First-principles data

The reaction GaMe3 → GaMe2* + Me* (GaMe3 = trimethylgallium) on non-crystalline HfO$_{2}$ with 6.7 surface OH groups per square nanometer (1.19 nm² cell) was studied in ωB97M-V//r²SCAN+rVV10 (remark: not checked against measurements; one patch of a glass that a learned potential made), where its final-state energy with products adsorbed, relative to reactants at infinite separation equals -0.87 eV.
wurtzite Ga$_{0.75}$Sc$_{0.25}$N containing 4.17 at.% indium relative to total cations (stress-free, one quasi-random Ga34Sc12In2N48 cell, lowest unconstrained path found for polarization reversal in 48 formula units) was studied in r2SCAN meta-GGA (remark: not checked against measurements), where its activation barrier for ferroelectric switching equals 87.3 meV per formula unit.
Within ωB97M(2)//PBE0-D3(BJ), the gas-phase reaction [AlFCl2]2 → 2 AlFCl2 is found to have a dissociation enthalpy (T = 298 K) of 185.7 kJ/mol.
Within harmonic transition-state theory on RPBE//rev-vdW-DF2, the conversion of adsorbed CH$_{2}$NC(CH$_{3}$)NC and adsorbed oxygen into adsorbed CHNC(CH$_{3}$)NC and adsorbed OH on Ir(111) is found to have a log10 of the forward reaction rate per site in s⁻¹ at unit coverages and 200 °C of 3.0, a log10 of the forward reaction rate per site in s⁻¹ at unit coverages and 300 °C of 4.7, a log10 of the forward reaction rate per site in s⁻¹ at unit coverages and 400 °C of 6.0 and a log10 of the reverse reaction rate per site in s⁻¹ at unit coverages and 300 °C of 5.1.
An N atom (bonded to 2 H and C, and to Si of the surface) of intact adsorbed tBuNH2 on bare CoSi2(111), ending in a Si-Co-Si trilayer (coverage 0.91 per nm²) was studied in r²SCAN on r²SCAN+rVV10 geometries, where its initial-state Bader charge of N (no core hole) equals -1.37 e, its Bader charge on N in the core-hole state, including the charge of the hole equals -1.36 e and its change in adsorbate Bader electron population from the ground state to the core-hole state (overestimates electron transfer) equals 0.36.
the reaction Rh(acac)(CO)* → Rh(acac)* + CO* on Rh(111) (acac: acetylacetonate) was studied in r²SCAN+rVV10//rev-vdW-DF2 (remark: this method puts whole depositions too far uphill; the slab's lower magnetic state isn't used), where its reaction energy with each species adsorbed separately equals 0.57 eV.
Within DD-r²SCAN, interstitial Pt in hexagonal gallium(III) nitride (net spin 0 μB at charge +2 and 1 μB at charge +1) is found to have a charge-state transition level (2+/+) referenced to the VBM of 0.86 eV and a charge-state transition level (2+/+) under the CBM of 2.83 eV.
Within HSE06 on r²SCAN geometries, a Ga atom (bonded to 4 O; 3.61 Å from the defect) at an O vacancy holding one H (charge -1; as H on metal; the missing O was bonded to 2 In and 2 Zn; nearest metals Zn at 1.5 Å, In at 2.1 Å, In at 2.2 Å, Zn at 2.4 Å and In at 3.4 Å) in amorphous In-Ga-Zn oxide (In:Ga:Zn = 2:1:1) (remark: such values missed their lab check; a learned potential made the glass; it may ionize in a larger cell; metals trap two of the electrons, and in HSE06 such forms are almost never as stable as charge +1) is found to have a C_Q(⁷¹Ga) of 17.1 MHz.
the reaction Cu(hfac)* → Cu(CF3C(O)CC(CF3)O)* + H* on Al-terminated θ-CuAl2(001) (hfac: hexafluoroacetylacetonate) was studied in RPBE//rev-vdW-DF2 (remark: this method puts whole depositions too far uphill), where its reaction energy with each species adsorbed separately equals 0.81 eV.
Within r²SCAN-D4//ωB97X-D3(BJ), the gas-phase dissociative electron attachment e⁻ + SiMe2(OMe) → SiMe(OMe) + CH3⁻ (remark: not checked against measurements) is found to have a thermodynamic energy threshold E$_{thr}$ at 0 K of 2.42 eV.
Within B2GP-PLYP-D3(BJ)//ωB97X-D3(BJ), O atom elimination from SeOCl upon gas-phase electron capture to leave the SeCl⁻ anion (remark: not checked against measurements) is found to have a thermodynamic energy threshold E$_{thr}$ at 0 K of 1.51 eV.
Within r²SCAN+rVV10, trisilylamine adsorbed on β-Si3N4(0001) with 6.0 F and 6.0 NH per nm² (coverage 0.67 per nm², intact) (remark: not checked against measurements) is found to have an E$_{ad}$ (negative values indicate attraction to the surface) of -0.51 eV.
An O atom (bonded to 2 In and 1 Ga; 3.87 Å from the defect) at interstitial H (charge -1; as H on metal; nearest metals In at 1.7 Å, Ga at 3.1 Å, Ga at 3.5 Å, Zn at 3.7 Å and Ga at 3.7 Å) in low-density a-InGaZnO$_{4}$ model with ρ = 5.24 g·cm⁻³ was studied in LAK on r²SCAN geometries (remark: such values missed their lab check; a learned potential made the glass; usually not the lowest form at this charge), where its oxygen-17 quadrupolar coupling C_Q equals 3.58 MHz.
Te on C's site in 3C-SiC in F-43m (charge +1, 1 unpaired electron) was studied in r2SCAN meta-GGA, where its diagonal element of the isotropic on-site force-constant matrix of Te equals 25.3 eV/Å².
The reaction AsH3(g) → AsH2* + H* (dissociative adsorption) at neighbouring atoms of two dimers in one row (bare Ge and bare Ge) on clean (001) surface of germanium with 2×1 periodicity (2.56 nm² cell) was studied in rev-vdW-DF2//r²SCAN+rVV10 (remark: r2SCAN+rVV10 missed its lab check on barriers), where its transition-state energy relative to the adsorbed state equals 0.45 eV, its transition-state energy relative to the separated reactants equals -0.17 eV and its activation energy of the reverse reaction equals 1.03 eV.
Within B2GP-PLYP-D3(BJ)//ωB97X-D3(BJ), gaseous Ti(NEtMe) (name: (ethylmethylamido)titanium) (remark: not checked against measurements; a ground state's spin is unsure) is found to have an IP_vert of 5.86 eV, an adiabatic ionization energy (rearranged cation) of 5.59 eV, an EA (vertical) of 0.53 eV and an adiabatic electron affinity (AEA) of 0.67 eV.
Within r²SCAN + transition-state theory, vacant O site in amorphous Ga$_{2}$O$_{3}$ (180-atom sample no. 1) (remark: a learned potential made the glass; not checked against measurements) is found to have a log10 of the effective defect diffusivity in cm²/s at 100 °C, Fermi level at the conduction band minimum, including trapping at charge 0 of -29.8, a log10 of the effective defect diffusivity in cm²/s at 200 °C, Fermi level at the conduction band minimum, including trapping at charge 0 of -23.5, a log10 of the effective defect diffusivity in cm²/s at 300 °C, Fermi level at the conduction band minimum, including trapping at charge 0 of -19.4 and a log10 of the effective defect diffusivity in cm²/s at 400 °C, Fermi level at the conduction band minimum, including trapping at charge 0 of -16.5.
the third transition state of HF-aided water attack on the silicon nitride model cluster Si(NH$_{2}$)$_{3}$-N(SiH$_{3}$)$_{2}$ in aqueous solution (Si–N cleavage pathway) (3 further explicit waters, etchant at 1 mol/L, associative path; at this point: 2 H transfers) was studied in B3LYP-D4/C-PCM, where its distance between the central Si and the leaving N equals 1.768 Å and its imaginary frequency (absolute value) equals 599 1/cm.
Li substituting for Cu in cuprite copper(I) oxide was studied in r2SCAN meta-GGA, where its Bader charge on Li for defect charge state q = 0 equals 0.89 e.
Within one-shot HSE06 on r²SCAN+rVV10 orbitals and geometries, a free-standing (101) slab of polar orthorhombic (Pca21) Hf$_{0.5}$Zr$_{0.5}$O$_{2}$ with 3 cation layers (polar axis c, Hf and Zr in alternate planes, bare, faces named by its polarization as cut) (remark: not checked against measurements; the film left that phase as it relaxed, and what it became depends on the search; the k-mesh can miss a band edge) is found to have an IP of the P+ surface of 7.86 eV, an IP on the negative side of the polarization of 7.78 eV, an electron affinity (positive polarization face) of 2.78 eV, a χ (P⁻ surface) of 2.71 eV and a calculated energy gap (counting any surface states) of 5.07 eV.
The band of the bend of OH bonded to Si (mixed with the Si-O stretch of OH bonded to Si; the lower in wavenumber of 2 such; 2 modes per cell) at the reacting site before the step O-H* + O-HfCl3* → (O)2HfCl2* + HCl (earlier: HfCl4 binds at O-H and loses Cl as HCl) on amorphous SiO$_{2}$ surface carrying 4.1 × 10¹⁴ OH/cm² (1.5 nm² cell) was studied in DFT (PBEsol) (remark: not checked against measurements; one small patch, and a learned potential made the glass; rough, from few k-points), where its in-plane IR intensity per cell (x + y) equals 590 km/mol.
Within ωB97M-V/SMD//B3LYP-D4, H$_{3}$PO$_{4}$-assisted hydrolysis of the Si–O bond in the SiO$_{2}$ cluster model Si(OH)$_{2}$F-OSiH$_{3}$ in aqueous solution (3 further explicit waters, etchant at 1 mol/L, associative path) (remark: this method missed its lab check) is found to have a Δ‡G at 25 °C (greatest increase from the reactants or any preceding local minimum) of 55.8 kJ/mol, a log10 of the reaction rate per bond in 1/s from the Eyring equation at 25 °C with 1 M etchant of 3.0 and a per-bond log_10(k$_{TST}$/L mol⁻¹ s⁻¹) at 25 °C in the dilute limit of 3.0.
Within ωB97M-V/SMD//B3LYP-D4, the aqueous cleavage of the Hf-O bond of Hf(OH)3-OTi(OH)3 (a cluster model of doped or mixed HfO2) by HF2⁻ (3 further explicit waters, etchant at 1 mol/L, a path on which the metal first binds the new group) (remark: this method missed its lab check; includes the metal's uptake of water; the metal may hold too few waters; forms with a further bridge, which can be much lower, were left out) is found to have a ΔE$_{elec}$ of the reactant complex vs. separated reactants of -100.3 kJ/mol, an electronic energy ΔE of intermediate 1 (bond unbroken, new ligand other than H₂O on the metal centre) with respect to the free reactants of -179.3 kJ/mol, a second-transition-state electronic energy ΔE measured from the isolated reactants (Hf–F bond making) of -138.5 kJ/mol, an electronic energy of the second intermediate (bond intact, new non-water ligand on the metal) relative to separated reactants of -214.2 kJ/mol, a relative electronic energy of TS3 (transfer of 3 H, separated reactants = 0) of -139.9 kJ/mol and an electronic energy of the third intermediate relative to the separated reactants (with the bond whole and a new group other than water on the metal) of -198.3 kJ/mol.
the gas-phase dissociation Ti(NH2)(NMe2)⁺ → Ti(NH2) + NMe2⁺ was studied in ωB97M-V//ωB97X-D3(BJ) (remark: not checked against measurements; unsure, as CCSD(T) disagrees; a ground state's spin is unsure; the ion is taken intact, though it has a lower isomer), where its dissociation energy D_0 equals 6.30 eV.
Within ωB97X-D3(BJ), gaseous BH2(OH2) (name: aquadihydridoboron) (remark: the neutral has a lower form) is found to have a center–ligand internuclear distance R(B–H) of 1.197 Å, a B–O distance of 1.670 Å, a θ(H–B–H) of 125 degrees and an angle between the B–H and B–O bonds of 105 degrees.
A C atom (bonded to 3 H and Al) of intact adsorbed AlMe2Cl on bare NiSi (010) substrate (Pnma axes, b < a, c) (coverage 0.89 per nm²) was studied in r²SCAN+rVV10 (remark: the thin slab distorts; the surface is metastable, as it has a lower form; at best metastable, as a reacted form is lower), where its bond distance R(C–H) equals 1.09 Å, its bond distance R(C–Al) equals 1.94 Å and its height above the topmost non-hydrogen atom of the adsorbate-free surface equals 3.6 Å.
Within RPBE//r²SCAN+rVV10, the reaction SiH2CH3* + H* → SiH2* + CH4(g) (elimination from an adsorbed fragment; the group's CH3 leaves with the other site's H) at two bonded surface atoms (Si-SiH2CH3 and Si-H) on otherwise H-covered Si(110) (1.25 nm² cell) (remark: not checked against measurements) is found to have a reaction energy (to the separated products, at the best site found) of 1.02 eV.
SiH$_{3}$ adsorbed on TiN(111) with a full monolayer of NH at the next N lattice sites (coverage 1.08 per nm², intact) was studied in RPBE (remark: an idealized termination), where its closest bonding distance of adsorbate Si to surface N equals 1.76 Å.
the aqueous cleavage of the Si-Si bond of Si(OH)3-SiH3 (a cluster model of silicon) by HF (1 further explicit water, etchant at 1 mol/L, an alternative to the lowest path found, associative path) was studied in DLPNO-CCSD(T)/CBS//B3LYP-D4 plus ωB97M-V/SMD solvation (remark: this method missed its lab check), where its Δ‡G at 25 °C (greatest increase from the reactants or any preceding local minimum) equals 109.3 kJ/mol.
Within rev-vdW-DF2//r²SCAN+rVV10, the etch reaction MnO(s) + 2 Hacac(g) → Mn(acac)2(g) + H2O(g) of bulk solid phase of MnO in R-3m (remark: only r2SCAN+rVV10 has a lab check's verdict) is found to have a net reaction energy per atom removed of 0.29 eV.
An O atom (neighbours Ga at 1.87 Å (which has 4 O), Ga at 1.89 Å (3 O), Ga at 1.93 Å (4 O); 2.81 Å from the defect) at an O vacancy (charge +1; the missing O was bonded to 2 Ga and 1 Zn; nearest metals Ga at 1.8 Å, Zn at 2.1 Å, Ga at 2.6 Å, Zn at 3.2 Å and Ga at 3.5 Å) in amorphous oxide of Ga and Zn in the atomic ratio 1:1 was studied in r2SCAN meta-GGA (remark: a learned potential made the glass; this form is never the stable one in HSE06), where its s-orbital spin population in the atom's PAW sphere equals 0.007 electrons and its p-projected spin density integrated over the atomic PAW sphere equals 0.040 electrons.
Within DFT (PBEsol), cubic zinc-blende AlN with 12.5% of the cations substituted by Ca and 12.5% by Zr (stress-free, one quasi-random Al36Ca6Zr6N48 cell) (remark: not checked against measurements) is found to have a total energy relative to the wurtzite structure of 72.7 meV per formula unit.